Calculated properties

a hydrogen-like model (on r2SCAN+rVV10's band mass) run on Hg2CdTe2S [Cmc21], interstitial H (remark: a hydrogen-like estimate) finished: distance of the deepest charge transition level from the closer band edge = 0.00 eV, donor energy level below the bottom of the conduction band = 0.00 eV